Computed values

Crystal; Symmetry; Theory; Remark; Energy relative to the Cmmm order with 33% unlike pairs [meV/atom]
Cs3RbCl4; P4/mmm; PBEsol; doubtful: it includes the strain energy of another functional's geometry; 0.396